Calculated properties

compound, symmetry, case, method, remark, a_iso(¹⁴N) [MHz], axial part b of the ¹⁴N hyperfine interaction (A∥ = a_iso + 2b) [MHz], CQ(¹⁴N) [MHz], asymmetry parameter η, spin-up minus spin-down electron count in the atom's Voronoi cell [electrons], Ns↑ − Ns↓ in the atom's PAW sphere [electrons]
disilicon dinitride oxide, Cmc2_1, "B_Si-P_Si pair, charge +1, spin 1/2, about C1 symmetry, nucleus: N with 3 Si at 1.70 to 1.75 Å, 2.74 Å from the atom with the most spin", HSE, not fully relaxed, 4.56, 2.42, -2.09, 0.14, 0.042, 0.002